According to r²SCAN, palladseite (Pd17Se15) has an rms vibrational amplitude of palladium along a single axis at T = 0 K of 0.040 Å and an rms vibrational amplitude of selenium along a single axis at T = 0 K of 0.039 Å.